{"formula": "SbAsTeSe2", "sg": "R3m, No. 160", "xc": "r2SCAN+rVV10", "net magnetic moment μ [μB per atom]": 0.00}